Compound & System & Method & Remark & Net spin on the atom (in its Voronoi cell) [electrons] \\
\hline
c-elemental silicon & defect pair of an interstitial F atom and a substitutional Au dopant (F_i–Au_Si), charge 0, spin 1, about Cs symmetry, nucleus: Si with 3 Si at 2.33 to 2.34 Å and 1 Au at 2.43 Å, with the most spin, mean of 3 alike & PBEsol on HSE06 geometries & the ground state is unsure & 0.212 \\